Computed values

Ca2SiTe2Se2 (space group Cmmm) by PBEsol+D3(BJ) (remark: doubtful: it includes the strain energy of another functional's geometry) -> formation energy -0.91 eV atom⁻¹
orthorhombic ordered Sn0.5Ge0.5 (space group No. 51) by LDA -> formation energy 0.07 eV atom⁻¹